Crystal, System, Theory, Remark, Mean energy of the majority-spin Te p level in the valence band (above the valence band edge) [eV], Bottom of the majority-spin Te p level in the valence band (above the valence band edge) [eV], Top of the majority-spin Te p level in the valence band (above the valence band edge) [eV], Filling of the majority-spin Te p level in the valence band [%], Share on Te of the majority-spin Te p level in the valence band [%]
P63mc AlN containing 3.0×10²¹ cm⁻³ of Te_N substitutional defects (6.25% of N sites), "periodic array of neutral dopants, at the undoped r2SCAN lattice, no spin-orbit coupling", LAK on r2SCAN geometries, not checked against measurements; the structure may be peculiar to so small a cell, -0.09, -0.64, 0.24, 100, 41